Relaxed structures from a DFT study of N on O's site in a stack of monoclinic HfO2(010) between TiN(001) electrodes with 3.7 more O per nm²

They can include metastable forms and reference structures, such as a clean host or a free molecule. Learned potentials proposed many of the starting structures, and made any amorphous part.

A periodic cell (Hf56N61O119Ti60), relaxed in r2SCAN:
296
Lattice="10.59 0 0 3.6134 10.0883 0 -0.6001 1.0899 30.2853" pbc="T T T"
N 8.74 0.364 0.052
N 4.66 1.222 0.103
N 11.127 2.072 0.097
N 7.008 2.902 0.101
N 2.919 3.764 0.069
N 9.38 4.553 0.123
N 11.78 6.228 0.079
N 7.645 7.103 0.093
N 3.509 7.981 0.067
N 10.002 8.761 0.136
N 5.896 9.672 0.093
N 5.289 5.45 0.158
N 6.709 0.801 2.116
N 2.594 1.651 2.109
N 9.073 2.479 2.111
N 4.958 3.323 2.116
N 11.447 4.162 2.114
N 7.328 5.005 2.144
N 3.224 5.859 2.116
N 9.697 6.667 2.116
N 5.587 7.55 2.106
N 12.057 8.356 2.107
N 7.955 9.209 2.14
N 3.835 10.059 2.101
Ti 8.765 0.37 2.162
Ti 4.654 1.207 2.183
Ti 11.126 2.069 2.16
Ti 7.016 2.915 2.185
Ti 2.9 3.756 2.172
Ti 9.387 4.57 2.184
Ti 5.284 5.442 2.196
Ti 11.758 6.247 2.183
Ti 7.64 7.109 2.192
Ti 3.524 7.974 2.175
Ti 10.003 8.774 2.189
Ti 5.894 9.648 2.174
Ti 9.079 2.475 4.245
Ti 4.958 3.322 4.245
Ti 5.587 7.544 4.238
Ti 12.058 8.374 4.239
N 8.763 0.382 4.267
Ti 6.712 0.797 4.266
N 4.651 1.224 4.269
Ti 2.59 1.651 4.262
N 11.129 2.066 4.266
N 7.019 2.901 4.274
N 2.907 3.752 4.26
Ti 11.447 4.161 4.282
N 9.387 4.578 4.272
Ti 7.328 4.994 4.294
N 5.275 5.432 4.273
Ti 3.223 5.859 4.265
N 11.752 6.268 4.269
Ti 9.693 6.678 4.261
N 7.64 7.105 4.266
N 3.528 7.959 4.263
N 10.008 8.784 4.276
Ti 7.956 9.213 4.289
N 5.896 9.635 4.261
Ti 3.836 10.062 4.275
Ti 2.908 3.764 6.346
Ti 5.274 5.429 6.345
Ti 7.635 7.094 6.344
Ti 5.9 9.622 6.349
Ti 8.766 0.38 6.371
N 6.709 0.797 6.423
Ti 4.648 1.238 6.354
N 2.593 1.646 6.418
Ti 0.536 2.078 6.369
N 9.081 2.477 6.421
Ti 7.024 2.891 6.36
N 4.959 3.328 6.392
N 11.446 4.179 6.421
Ti 9.391 4.562 6.358
N 7.328 4.988 6.428
N 3.216 5.87 6.415
Ti 11.746 6.287 6.351
N 9.692 6.676 6.418
N 5.588 7.532 6.388
Ti 3.524 7.967 6.351
N 12.059 8.374 6.407
Ti 10.017 8.778 6.364
N 7.958 9.212 6.422
N 3.841 10.057 6.417
N 8.765 0.377 8.429
N 4.644 1.222 8.436
N 7.022 2.868 8.424
N 2.911 3.778 8.396
N 5.268 5.435 8.442
N 7.63 7.084 8.387
N 3.53 7.988 8.398
N 10 8.771 8.45
N 5.908 9.637 8.431
N 0.56 2.079 8.466
N 9.406 4.55 8.464
N 11.721 6.309 8.453
Ti 6.744 0.864 8.585
Ti 2.567 1.597 8.562
Ti 4.854 3.348 8.64
Ti 11.5 4.242 8.607
Ti 7.294 4.911 8.59
Ti 3.25 5.952 8.591
Ti 9.634 6.617 8.591
Ti 5.692 7.516 8.646
Ti 7.986 9.254 8.567
Ti 3.813 9.983 8.595
Ti 9.171 2.493 8.709
Ti 11.962 8.364 8.743
O 4.781 3.277 10.436
O 3.202 6.399 10.44
O 5.785 7.622 10.444
O 7.007 0.981 10.547
O 2.377 1.506 10.54
O 1.201 4.249 10.509
O 7.277 4.508 10.482
O 9.278 6.62 10.477
O 8.198 9.319 10.524
O 3.592 9.856 10.536
O 9.433 2.271 10.58
O 11.694 8.59 10.597
Hf 0.779 2.483 11.466
Hf 6.353 2.732 11.466
Hf 4.184 8.039 11.5
Hf 9.77 8.32 11.516
Hf 12.404 10.486 11.663
Hf 7.095 10.466 11.894
Hf 2.527 5.274 12.004
Hf 8.043 5.605 11.993
O 5.048 1.507 12.545
O 10.256 1.437 12.795
O 4.16 6.518 12.771
O 5.623 9.162 12.772
O 9.418 6.855 12.906
O 10.961 9.309 12.928
O 7.657 1.727 12.997
O 1.142 3.882 12.989
O 6.529 4.114 12.975
O 9.099 4.286 13.02
O 2.966 9.073 12.963
O 2.303 1.571 13.133
O 3.754 4.089 13.128
N 12.098 6.548 13.103
O 8.312 9.177 13.07
O 6.81 6.601 13.188
Hf 5.217 5.381 14.023
Hf 10.583 5.479 13.993
Hf 4.392 10.403 14.049
Hf 9.71 10.523 14.055
Hf 12.304 8.138 14.408
Hf 2.558 3.156 14.512
Hf 7.92 3.24 14.459
Hf 7.048 8.17 14.466
O 6.218 2.134 15.149
O 0.914 2.011 15.244
O 5.36 7.112 15.191
O 10.682 7.106 15.268
O 3.175 9.555 15.521
O 5.845 9.57 15.515
O 8.486 9.597 15.539
O 11.098 9.616 15.539
O 1.363 4.529 15.576
O 4.027 4.531 15.592
O 9.314 4.525 15.558
O 6.679 4.563 15.579
O 8.834 2.051 15.844
O 3.582 2.034 15.856
O 2.707 7.099 15.877
O 8 7.122 15.887
Hf 10.525 3.138 16.605
Hf 5.247 3.156 16.621
Hf 4.387 8.168 16.602
Hf 9.698 8.209 16.616
Hf 7.099 10.45 17.036
Hf 12.383 10.452 17.027
Hf 2.634 5.415 17.051
Hf 7.946 5.416 17.058
O 5.185 1.435 17.747
O 10.452 1.437 17.762
O 4.332 6.481 17.768
O 9.625 6.494 17.774
O 1.202 4.024 18.096
O 6.504 4.03 18.103
O 5.659 9.074 18.068
O 10.959 9.078 18.087
O 3.855 4.016 18.173
O 9.146 4.025 18.175
O 3.007 9.065 18.155
O 8.305 9.073 18.163
O 2.535 1.438 18.488
O 7.828 1.443 18.491
O 6.986 6.483 18.504
O 12.283 6.479 18.509
Hf 5.28 5.412 19.202
Hf 10.573 5.414 19.199
Hf 4.435 10.456 19.181
Hf 9.739 10.465 19.197
Hf 2.576 3.148 19.627
Hf 7.875 3.153 19.637
Hf 7.034 8.2 19.624
Hf 12.33 8.197 19.631
O 0.873 2.074 20.339
O 6.164 2.084 20.346
O 5.33 7.124 20.34
O 10.622 7.128 20.342
O 4.009 4.545 20.681
O 9.308 4.546 20.691
O 3.172 9.587 20.67
O 5.813 9.579 20.734
O 8.463 9.594 20.672
O 11.111 9.586 20.746
O 1.358 4.527 20.757
O 6.656 4.535 20.769
O 3.517 2.089 21.086
O 8.837 2.086 21.071
O 2.687 7.122 21.075
O 7.981 7.132 21.076
Hf 10.525 3.146 21.782
Hf 5.216 3.161 21.788
Hf 4.378 8.194 21.768
Hf 9.678 8.197 21.779
Hf 2.619 5.407 22.216
Hf 7.923 5.442 22.224
Hf 7.068 10.457 22.208
Hf 12.378 10.476 22.215
O -0.131 1.463 22.981
O 5.124 1.489 22.977
O 4.304 6.497 22.964
O 9.605 6.514 22.976
O 1.196 3.999 23.295
O 3.826 4.016 23.302
O 6.475 4.035 23.317
O 9.154 4.061 23.326
O 2.988 9.079 23.289
O 5.634 9.053 23.257
O 8.286 9.086 23.266
O 10.95 9.072 23.268
O 7.789 1.508 23.588
O 1.621 6.494 23.593
O 6.944 6.499 23.64
O 2.486 1.406 23.678
Hf 9.76 10.464 24.317
Hf 5.267 5.428 24.364
Hf 10.589 5.407 24.377
Hf 4.414 10.389 24.375
Hf 2.606 3.096 24.798
Hf 7.92 3.205 24.791
Hf 7.09 8.225 24.812
Hf 12.368 8.172 24.798
O 5.482 7.006 25.647
O 10.766 7.102 25.646
O 6.409 1.938 25.701
O 8.573 9.527 25.734
O 1.046 1.814 25.83
O 3.992 4.459 25.774
O 3.238 9.326 25.799
O 11.194 9.683 25.836
O 1.348 4.339 25.896
O 9.359 4.569 25.864
O 5.805 9.511 25.857
O 9.035 2.095 26.036
O 2.783 6.795 25.982
O 8.206 7.078 26.022
O 6.688 4.446 26.056
O 3.65 2.022 26.281
Hf 9.771 8.356 26.827
Hf 5.216 3.137 26.941
Hf 4.255 7.989 26.855
Hf 10.496 3.149 27.186
Hf 8.11 5.579 27.348
Hf 7.941 1.046 27.391
Hf 2.542 5.257 27.376
Hf 5.93 10.882 27.388
O 9.878 1.268 28.239
O 11.191 5.059 28.217
O 6.333 2.022 28.281
O 1.714 2.603 28.258
O 8.711 3.77 28.273
O 4.147 4.283 28.312
O 5.024 9.11 28.335
O 11.078 9.36 28.297
O 6.513 6.033 28.372
O 3.064 6.971 28.364
O 9.105 7.238 28.363
O 7.524 10.348 28.379
Ti 10.939 5.27 30.109
Ti 3.145 11.129 30.142
Ti 1.956 2.682 30.245
Ti 8.498 3.645 30.247
Ti 6.619 6.115 30.184
Ti 5.021 8.714 30.246
Ti 11.402 9.38 30.24
Ti 7.459 10.284 30.184
Ti 6.137 1.934 30.27
Ti 4.339 4.366 30.275
Ti 2.683 7.003 30.256
Ti 9.06 7.677 30.255

A periodic cell (Hf56N61O119Ti60), relaxed in r2SCAN:
296
Lattice="10.59 0 0 3.6134 10.0883 0 -0.6001 1.0899 30.2853" pbc="T T T"
N 8.758 0.366 0.056
N 4.68 1.229 0.099
N 11.144 2.08 0.096
N 7.028 2.907 0.1
N 2.937 3.77 0.063
N 9.399 4.559 0.123
N 11.798 6.234 0.083
N 7.663 7.108 0.094
N 3.524 7.987 0.071
N 10.023 8.765 0.139
N 5.914 9.677 0.085
N 5.307 5.458 0.158
N 6.731 0.809 2.115
N 2.614 1.659 2.102
N 9.093 2.487 2.112
N 4.978 3.332 2.113
N 11.466 4.172 2.117
N 7.348 5.013 2.144
N 3.243 5.868 2.12
N 9.719 6.676 2.122
N 5.605 7.558 2.105
N 12.078 8.363 2.12
N 7.977 9.216 2.132
N 3.853 10.066 2.101
Ti 8.787 0.379 2.164
Ti 4.673 1.217 2.181
Ti 11.147 2.077 2.16
Ti 7.035 2.923 2.186
Ti 2.919 3.764 2.171
Ti 9.408 4.575 2.183
Ti 5.302 5.45 2.196
Ti 11.777 6.255 2.183
Ti 7.66 7.116 2.194
Ti 3.545 7.981 2.179
Ti 10.025 8.781 2.192
Ti 5.913 9.658 2.171
Ti 9.099 2.486 4.247
Ti 4.982 3.333 4.241
Ti 5.609 7.556 4.238
N 8.785 0.393 4.268
Ti 6.733 0.808 4.26
N 4.673 1.232 4.269
Ti 2.615 1.659 4.251
N 11.152 2.078 4.265
N 7.042 2.912 4.273
N 2.929 3.762 4.256
Ti 11.467 4.175 4.29
N 9.408 4.591 4.276
Ti 7.351 5.006 4.29
N 5.297 5.443 4.271
Ti 3.243 5.871 4.272
N 11.774 6.278 4.27
Ti 9.715 6.689 4.269
N 7.662 7.118 4.275
N 3.551 7.97 4.268
Ti 12.082 8.384 4.274
N 10.028 8.796 4.281
Ti 7.978 9.224 4.266
N 5.92 9.646 4.263
Ti 3.858 10.071 4.271
Ti 2.936 3.767 6.337
Ti 5.306 5.447 6.342
Ti 8.79 0.406 6.372
N 6.733 0.809 6.421
Ti 4.673 1.233 6.353
N 2.62 1.66 6.412
Ti 0.565 2.086 6.368
N 9.104 2.494 6.423
Ti 7.042 2.905 6.358
N 4.983 3.339 6.384
N 11.468 4.19 6.421
Ti 9.406 4.581 6.366
N 7.351 5.006 6.428
N 3.24 5.883 6.411
Ti 11.764 6.294 6.366
N 9.712 6.693 6.43
Ti 7.657 7.123 6.354
N 5.612 7.548 6.392
Ti 3.569 7.988 6.359
N 12.085 8.389 6.432
Ti 10.021 8.799 6.367
N 7.981 9.223 6.403
Ti 5.936 9.638 6.354
N 3.869 10.074 6.417
N 8.8 0.406 8.428
N 4.676 1.24 8.422
N 7.041 2.889 8.413
N 2.935 3.787 8.383
N 5.296 5.447 8.428
N 7.654 7.101 8.423
N 3.57 8.007 8.441
N 5.926 9.659 8.414
N 0.585 2.094 8.47
N 9.422 4.568 8.46
Ti 3.279 5.923 8.546
N 11.745 6.315 8.469
N 10.037 8.794 8.486
Ti 6.763 0.859 8.6
Ti 2.609 1.627 8.59
Ti 4.893 3.361 8.624
Ti 11.517 4.245 8.576
Ti 7.315 4.936 8.61
Ti 9.658 6.649 8.604
Ti 12.038 8.382 8.592
Ti 3.86 10.041 8.618
Ti 9.173 2.511 8.683
Ti 5.684 7.537 8.671
Ti 8.009 9.256 8.698
O 4.776 3.331 10.42
O 3.221 6.266 10.421
O 7.038 1.021 10.519
O 2.425 1.563 10.521
O 1.223 4.215 10.518
O 7.27 4.536 10.483
O 9.378 6.533 10.54
O 5.656 7.626 10.462
O 8.006 9.356 10.473
O 9.423 2.3 10.573
O 12.134 8.566 10.601
O 3.722 10.036 10.573
Hf 0.771 2.428 11.429
Hf 3.974 8.043 11.407
Hf 6.302 2.722 11.472
Hf 8.788 0.467 11.627
Hf 10.599 7.658 11.723
Hf 7.041 10.379 11.899
Hf 2.523 5.192 11.963
Hf 8.002 5.632 12.008
O 5.008 1.499 12.505
O 10.21 1.474 12.82
O 4.008 6.554 12.806
O 5.499 9.141 12.751
N 11.911 6.603 12.86
O 10.887 9.269 12.893
O 7.609 1.696 12.989
O 1.113 3.893 13.002
O 6.486 4.109 12.974
O 9.044 4.265 13.028
O 2.887 9.102 12.968
O 2.231 1.57 13.1
O 3.729 4.065 13.116
O 9.321 6.802 13.088
O 6.71 6.606 13.156
O 8.12 9.265 13.21
Hf 5.161 5.397 13.997
Hf 10.522 5.376 14.043
Hf 4.357 10.381 14.012
Hf 9.622 10.485 13.991
Hf 2.533 3.103 14.506
Hf 7.873 3.192 14.452
Hf 7.016 8.13 14.481
Hf 12.311 8.174 14.47
O 6.185 2.083 15.135
O 5.341 7.058 15.228
O 0.904 1.982 15.26
O 10.737 7.052 15.275
O 3.154 9.514 15.518
O 5.823 9.536 15.52
O 11.12 9.566 15.51
O 1.349 4.508 15.557
O 4.004 4.494 15.579
O 6.658 4.523 15.576
O 9.3 4.487 15.558
O 8.514 9.565 15.607
O 3.572 1.99 15.841
O 8.811 2.025 15.849
O 2.718 7.047 15.822
O 8.006 7.077 15.881
Hf 5.232 3.124 16.605
Hf 10.51 3.096 16.615
Hf 4.382 8.148 16.609
Hf 9.7 8.16 16.61
Hf 2.624 5.38 17.047
Hf 7.101 10.41 17.034
Hf 12.362 10.434 17.038
Hf 7.919 5.383 17.061
O 5.165 1.42 17.761
O 10.431 1.405 17.768
O 4.301 6.461 17.777
O 9.603 6.457 17.778
O 1.19 3.998 18.086
O 6.484 4.003 18.102
O 2.994 9.037 18.148
O 5.652 9.043 18.072
O 10.947 9.059 18.074
O 3.837 3.993 18.164
O 9.129 3.993 18.174
O 8.302 9.039 18.182
O 2.522 1.41 18.483
O 7.811 1.421 18.492
O 6.965 6.459 18.497
O 12.261 6.462 18.485
Hf 5.265 5.388 19.2
Hf 10.562 5.387 19.197
Hf 4.432 10.428 19.185
Hf 9.723 10.44 19.198
Hf 2.57 3.116 19.625
Hf 7.862 3.13 19.642
Hf 7.028 8.173 19.631
Hf 12.322 8.169 19.629
O 0.867 2.049 20.336
O 5.324 7.098 20.344
O 10.617 7.102 20.338
O 6.158 2.058 20.353
O 1.353 4.502 20.749
O 4.002 4.518 20.677
O 9.3 4.523 20.689
O 3.166 9.561 20.666
O 5.808 9.556 20.735
O 8.457 9.573 20.682
O 11.107 9.56 20.74
O 6.648 4.514 20.769
O 3.512 2.064 21.085
O 8.834 2.063 21.067
O 2.684 7.096 21.066
O 7.98 7.107 21.073
Hf 5.21 3.141 21.791
Hf 10.52 3.125 21.782
Hf 4.373 8.173 21.77
Hf 9.676 8.177 21.78
Hf 2.615 5.384 22.214
Hf 7.92 5.422 22.226
Hf 7.066 10.436 22.212
Hf 12.375 10.455 22.214
O -0.134 1.443 22.978
O 5.119 1.471 22.981
O 4.3 6.477 22.963
O 9.603 6.494 22.975
O 1.194 3.982 23.291
O 3.824 3.998 23.3
O 6.473 4.019 23.318
O 9.153 4.042 23.323
O 5.632 9.036 23.258
O 2.988 9.061 23.287
O 8.286 9.066 23.268
O 10.949 9.056 23.265
O 7.789 1.492 23.586
O 1.622 6.478 23.59
O 6.943 6.484 23.64
O 2.484 1.391 23.677
Hf 9.762 10.45 24.318
Hf 5.267 5.413 24.365
Hf 10.592 5.391 24.377
Hf 4.416 10.377 24.377
Hf 2.609 3.079 24.803
Hf 7.922 3.192 24.793
Hf 7.092 8.211 24.816
Hf 12.372 8.155 24.799
O 5.484 6.993 25.647
O 10.769 7.089 25.643
O 6.416 1.923 25.702
O 8.577 9.515 25.735
O 1.052 1.803 25.83
O 3.996 4.444 25.773
O 3.241 9.313 25.799
O 11.201 9.67 25.833
O 1.353 4.331 25.894
O 9.362 4.558 25.861
O 5.81 9.5 25.86
O 9.044 2.085 26.033
O 2.788 6.783 25.983
O 8.212 7.067 26.021
O 6.692 4.433 26.059
O 3.656 2.008 26.279
Hf 9.779 8.346 26.825
Hf 5.222 3.123 26.943
Hf 4.261 7.979 26.858
Hf 10.503 3.144 27.189
Hf 7.952 1.038 27.387
Hf 2.55 5.247 27.381
Hf 8.117 5.571 27.352
Hf 5.936 10.874 27.396
O 9.89 1.268 28.239
O 11.2 5.059 28.215
O 6.351 2.019 28.281
O 1.729 2.607 28.253
O 8.724 3.769 28.274
O 4.165 4.281 28.309
O 5.033 9.102 28.335
O 11.093 9.354 28.296
O 6.525 6.038 28.374
O 3.074 6.965 28.364
O 9.116 7.236 28.364
O 7.536 10.352 28.38
Ti 10.955 5.272 30.109
Ti 3.163 11.134 30.149
Ti 1.977 2.689 30.245
Ti 6.637 6.121 30.187
Ti 5.042 8.717 30.247
Ti 11.419 9.384 30.233
Ti 7.476 10.291 30.19
Ti 6.156 1.938 30.274
Ti 8.514 3.65 30.252
Ti 4.359 4.37 30.273
Ti 2.701 7.007 30.259
Ti 9.076 7.682 30.258

A periodic cell (Hf56N61O119Ti60), relaxed in HSE06:
296
Lattice="10.59 0 0 3.6134 10.0883 0 -0.6001 1.0899 30.2853" pbc="T T T"
Ti 6.766 0.866 0.025
Ti 2.562 1.579 -0.002
Ti 9.127 2.58 -0.001
Ti 4.944 3.266 0.022
Ti 3.315 5.929 -0.001
N 8.752 0.366 0.102
N 4.679 1.23 0.131
N 11.143 2.079 0.131
N 7.026 2.902 0.134
N 2.94 3.767 0.103
N 11.797 6.235 0.116
N 7.661 7.106 0.123
N 3.522 7.986 0.102
N 5.907 9.674 0.123
N 9.402 4.557 0.161
N 5.303 5.46 0.186
N 10.022 8.758 0.169
N 6.729 0.809 2.116
N 2.611 1.655 2.103
N 9.093 2.489 2.114
N 4.975 3.33 2.115
N 11.469 4.17 2.117
N 7.345 5.012 2.148
N 3.242 5.867 2.12
N 9.716 6.672 2.122
N 5.604 7.559 2.107
N 12.074 8.36 2.118
N 7.976 9.215 2.137
N 3.847 10.063 2.102
Ti 8.789 0.377 2.202
Ti 4.668 1.215 2.21
Ti 11.145 2.078 2.195
Ti 7.037 2.93 2.217
Ti 2.914 3.765 2.204
Ti 9.415 4.58 2.22
Ti 5.296 5.452 2.223
Ti 11.78 6.249 2.22
Ti 7.658 7.112 2.221
Ti 3.536 7.979 2.212
Ti 10.028 8.77 2.221
Ti 5.902 9.652 2.202
Ti 2.618 1.654 4.246
Ti 9.091 2.481 4.247
Ti 4.982 3.327 4.24
Ti 5.615 7.556 4.239
N 8.781 0.392 4.268
Ti 6.725 0.807 4.254
N 4.671 1.23 4.271
N 11.15 2.075 4.265
N 7.039 2.91 4.274
N 2.929 3.759 4.256
Ti 11.466 4.172 4.291
N 9.404 4.59 4.276
Ti 7.342 5.004 4.285
N 5.297 5.441 4.272
Ti 3.251 5.867 4.27
N 11.771 6.277 4.268
Ti 9.704 6.694 4.269
N 7.659 7.117 4.275
N 3.549 7.968 4.267
Ti 12.075 8.387 4.272
N 10.022 8.797 4.28
Ti 7.977 9.226 4.26
N 5.918 9.643 4.265
Ti 3.856 10.07 4.267
Ti 8.788 0.406 6.333
Ti 4.668 1.233 6.326
Ti 0.563 2.087 6.33
Ti 7.041 2.905 6.325
Ti 2.931 3.77 6.307
Ti 9.407 4.576 6.33
Ti 5.302 5.445 6.315
Ti 11.759 6.293 6.325
Ti 7.655 7.121 6.325
Ti 3.566 7.981 6.321
Ti 10.012 8.801 6.334
Ti 5.933 9.633 6.324
N 6.731 0.81 6.415
N 2.616 1.659 6.408
N 9.105 2.493 6.42
N 4.979 3.338 6.377
N 11.468 4.191 6.421
N 7.348 5.002 6.422
N 3.238 5.885 6.41
N 9.709 6.689 6.427
N 5.61 7.546 6.387
N 12.078 8.387 6.428
N 7.977 9.221 6.393
N 3.864 10.07 6.41
N 8.794 0.403 8.388
N 4.671 1.239 8.385
N 0.586 2.09 8.421
N 7.042 2.888 8.378
N 2.931 3.789 8.354
N 9.42 4.567 8.428
N 5.295 5.444 8.398
N 11.742 6.315 8.43
N 7.655 7.096 8.392
N 3.563 8.004 8.394
N 10.028 8.795 8.438
N 5.921 9.661 8.381
Ti 11.531 4.257 8.545
Ti 3.283 5.939 8.527
Ti 6.776 0.877 8.567
Ti 2.586 1.609 8.558
Ti 9.191 2.513 8.644
Ti 4.875 3.358 8.583
Ti 7.306 4.917 8.578
Ti 9.637 6.633 8.576
Ti 5.696 7.533 8.621
Ti 12.014 8.376 8.563
Ti 3.842 10.013 8.58
Ti 8.018 9.271 8.661
O 4.787 3.309 10.373
O 3.225 6.287 10.397
O 5.675 7.624 10.408
O 8.004 9.379 10.429
O 7.048 1.043 10.478
O 2.397 1.552 10.49
O 9.452 2.287 10.527
O 1.232 4.223 10.485
O 7.278 4.532 10.456
O 9.384 6.539 10.509
O 12.053 8.58 10.543
O 3.689 9.978 10.519
Hf 0.779 2.45 11.413
Hf 6.306 2.728 11.443
Hf 4.036 8.044 11.403
Hf 8.793 0.459 11.581
Hf 10.587 7.663 11.713
Hf 2.528 5.211 11.943
Hf 7.053 10.392 11.868
Hf 7.998 5.626 11.989
O 5.018 1.497 12.48
O 5.499 9.152 12.713
O 10.222 1.458 12.771
O 4.012 6.548 12.791
N 11.905 6.608 12.845
O 2.889 9.098 12.94
O 10.892 9.269 12.885
O 7.611 1.699 12.962
O 1.121 3.908 12.981
O 6.491 4.117 12.953
O 9.043 4.27 13.021
O 2.235 1.575 13.078
O 3.724 4.078 13.104
O 6.711 6.606 13.143
O 9.314 6.793 13.066
O 8.112 9.277 13.196
Hf 5.165 5.397 13.99
Hf 10.521 5.383 14.033
Hf 4.358 10.385 13.99
Hf 9.625 10.489 13.974
Hf 7.871 3.189 14.436
Hf 2.533 3.105 14.49
Hf 7.025 8.128 14.474
Hf 12.313 8.178 14.451
O 6.185 2.084 15.118
O 0.899 1.988 15.233
O 5.348 7.062 15.214
O 10.738 7.058 15.259
O 1.351 4.503 15.549
O 3.158 9.512 15.498
O 5.827 9.532 15.504
O 11.124 9.562 15.506
O 4.005 4.489 15.57
O 6.661 4.515 15.569
O 9.3 4.482 15.55
O 8.515 9.558 15.595
O 3.571 1.995 15.836
O 8.813 2.028 15.842
O 2.72 7.052 15.816
O 8.012 7.077 15.878
Hf 5.232 3.122 16.601
Hf 10.511 3.095 16.608
Hf 4.381 8.148 16.601
Hf 9.703 8.16 16.607
Hf 2.628 5.385 17.04
Hf 7.105 10.413 17.026
Hf 12.365 10.437 17.031
Hf 7.923 5.383 17.057
O 5.167 1.418 17.753
O 10.436 1.404 17.757
O 4.303 6.461 17.769
O 9.606 6.455 17.773
O 1.192 4.005 18.082
O 6.486 4.009 18.099
O 2.995 9.044 18.142
O 5.654 9.051 18.064
O 10.949 9.066 18.072
O 3.839 4.001 18.163
O 9.132 3.999 18.173
O 8.303 9.046 18.18
O 2.524 1.409 18.484
O 7.813 1.42 18.493
O 6.966 6.457 18.498
O 12.262 6.46 18.487
Hf 5.268 5.392 19.201
Hf 10.567 5.39 19.2
Hf 4.437 10.432 19.185
Hf 9.727 10.442 19.201
Hf 2.572 3.115 19.626
Hf 7.863 3.128 19.644
Hf 7.03 8.171 19.631
Hf 12.323 8.168 19.63
O 0.87 2.052 20.336
O 5.328 7.102 20.343
O 10.623 7.104 20.34
O 6.162 2.061 20.353
O 4.006 4.513 20.68
O 9.304 4.517 20.694
O 3.169 9.556 20.667
O 5.812 9.551 20.738
O 8.46 9.567 20.685
O 11.11 9.555 20.746
O 1.357 4.496 20.757
O 6.652 4.508 20.776
O 3.517 2.067 21.093
O 8.836 2.066 21.078
O 2.688 7.098 21.074
O 7.984 7.108 21.082
Hf 5.211 3.14 21.801
Hf 10.522 3.124 21.792
Hf 4.374 8.172 21.777
Hf 9.677 8.175 21.79
Hf 2.619 5.387 22.223
Hf 7.925 5.423 22.236
Hf 7.071 10.439 22.219
Hf 12.379 10.459 22.223
O -0.13 1.44 22.984
O 5.125 1.467 22.987
O 4.303 6.476 22.968
O 9.607 6.49 22.982
O 1.196 3.988 23.305
O 3.827 4.004 23.314
O 6.477 4.024 23.331
O 9.155 4.047 23.34
O 5.636 9.044 23.265
O 2.991 9.066 23.294
O 8.29 9.07 23.278
O 10.952 9.064 23.275
O 7.797 1.489 23.611
O 1.626 6.474 23.609
O 2.49 1.392 23.695
O 6.947 6.481 23.658
Hf 9.768 10.452 24.336
Hf 5.269 5.415 24.379
Hf 10.594 5.391 24.398
Hf 4.423 10.379 24.392
Hf 2.608 3.079 24.824
Hf 7.925 3.191 24.815
Hf 7.093 8.207 24.829
Hf 12.373 8.153 24.81
O 6.418 1.923 25.727
O 5.482 6.995 25.661
O 10.768 7.094 25.654
O 8.582 9.509 25.745
O 4.001 4.442 25.791
O 3.245 9.308 25.802
O 1.057 1.801 25.85
O 1.355 4.327 25.922
O 9.362 4.561 25.885
O 5.808 9.493 25.878
O 11.196 9.662 25.859
O 2.787 6.793 26.012
O 9.037 2.099 26.077
O 6.692 4.428 26.081
O 8.208 7.078 26.055
O 3.656 2.017 26.305
Hf 9.775 8.341 26.846
Hf 4.262 7.986 26.877
Hf 5.221 3.129 26.972
Hf 10.503 3.142 27.232
Hf 7.941 1.038 27.413
Hf 2.552 5.255 27.404
Hf 8.109 5.573 27.377
Hf 5.951 10.87 27.417
O 9.859 1.274 28.285
O 6.359 2.032 28.314
O 1.711 2.571 28.295
O 8.74 3.796 28.318
O 4.151 4.274 28.338
O 11.224 5.05 28.259
O 11.084 9.36 28.332
O 6.535 6.018 28.425
O 3.075 6.966 28.395
O 9.12 7.231 28.393
O 5.029 9.106 28.36
O 7.53 10.363 28.43
Ti 10.972 5.275 30.148
Ti 6.623 6.119 30.233
Ti 7.489 10.29 30.236
Ti 3.143 11.125 30.184
Ti 9.069 7.668 30.281
Ti 5.047 8.729 30.274
Ti 11.401 9.368 30.258
